Compound; Space group; Theory; Remark; Electron effective mass m* [m_0]
rubidium hexachloroplumbate(IV); P-3m1; optB86b-vdW; -; 0.47
CuSiAsO; R3m; HLE17; -; 0.32
Y2TeSeF2; C2/m; r²SCAN+D3(BJ)-ATM; doubtful; 0.50
CdGa4P4Te; R3m; r2SCAN; -; 0.14